Calculated properties

the gas-phase ligand exchange TiCl4 + SiH3N(CH3)2 → Ti(N(CH3)2)Cl3 + SiH3Cl by PW6B95-D3(BJ)//ωB97X-D3(BJ) (remark: not checked against measurements) -> enthalpy of the singlet transition state relative to the separated reactants at 298 K 27.1 kJ mol⁻¹